First-principles data

bismuth oxysulphide (Bi₂O₂S) (space group P-3m1, No. 164) by r²SCAN (remark: without LO-TO splitting) → highest phonon wavenumber at q = 0 (without LO–TO splitting) 389 1/cm